DFT results

crystal & case & theory & remark & [E(slab + n H$_{2}$O) − E(bare slab) − n E(H$_{2}$O)]/n [eV] \\
\hline
vacuum-separated Hf$_{0.5}$Zr$_{0.5}$O$_{2}$ (101) slab containing 5 cation planes and constructed from the tetragonal structure (space group P42/nmc) & indexed on a 3.6 × 3.6 × 5.2 Å cell, Hf and Zr in alternate planes, with 1 H2O taken up on each face per 45 Å² cell & one-shot HSE06 on r2SCAN+rVV10 orbitals and geometries & the same calculation in r2SCAN+rVV10 missed its lab check; the bare film is only metastable & -1.614 \\